Calculated properties

formula	symmetry	case	theory	density of states within about 0.2 eV of the Fermi energy [states/eV per atom]
Ag4CuGaAs	#123	on the lattice of Pd4CuGaAs	LDA	0.292
BaGa2H2	#164	-	PBEsol	0.053